Simulation summary

MgCdZn2O4 [Amm2, no. 38], -1.6% axial strain in the [010] direction by GGA-PBEsol → lowest Γ-point phonon frequency excluding acoustic modes (imaginary reported as negative) 36.68 1/cm
AsGa2AlN4 [Pm, no. 6] by PET-OMAD-S+D3(BJ) (machine-learned potential) → lowest Γ-point phonon frequency excluding acoustic modes (imaginary reported as negative) 114.5 1/cm
HgTi3 [Pm-3m, no. 221] by PET-OMAD-S (machine-learned potential) → lowest Γ-point phonon frequency excluding acoustic modes (imaginary reported as negative) 140.7 1/cm
ordered Sn0.5Ge0.5O2 [Cmmm, no. 65] by PET-MAD-S 1.6+D3(BJ) (machine-learned potential) → lowest Γ-point phonon frequency excluding acoustic modes (imaginary reported as negative) 132.3 1/cm